DFT results

Cu₄CdZnSn₂S₈ in P4̄2m by a search for surface states (r2SCAN) => computed reach of empty surface states into the gap 0.00 eV, computed reach of filled surface states into the gap 0.00 eV, computed part of the gap that surface states fill 0.00 eV